{"compound": "rock salt AlN with Mg on 4.17% of the cation sites and Ta on 2.08% of the cation sites", "system": "stress-free, one quasi-random Al45Mg2TaN48 cell", "method": "r²SCAN+rVV10", "effective coordination of N atoms": 5.9, "mean interatomic distance from N to its bonded neighbors [Å]": 2.026}